Simulation summary

DFT-r2SCAN predicts that an In atom (neighbours O at 2.08, 2.10, 2.11, 2.13 and 2.32 Å; nearest metal Ga at 3.14 Å; 3.81 Å from the defect) at an O vacancy (charge +1; the missing O was bonded to 1 In, 1 Ga and 2 Zn; nearest metals Ga at 1.6 Å, In at 2.1 Å, Zn at 2.5 Å, Zn at 2.5 Å and Zn at 3.7 Å) in non-crystalline InGaZnO₄ formed by cooling at 3 kelvin per picosecond (remark: not checked against measurements; a learned potential made the glass; this method's Ga and In couplings were 30 to 70% too small in two measured radicals; the isotropic part lacks core polarization; this form is never the stable one in HSE06) has a ¹¹⁵In isotropic hyperfine coupling constant of 126 MHz, an A_min(¹¹⁵In) (hyperfine principal value of smallest magnitude) of 125 MHz, a principal ¹¹⁵In hyperfine coupling constant of intermediate magnitude of 125 MHz and a ¹¹⁵In HFCC (largest-magnitude principal component) of 129 MHz.